Calculated properties

The (110) surface of YScRuAg (P4mm) (9.3 Å film) was studied in DFT (r2SCAN), where its γ_surf equals 1.4 J/m^2.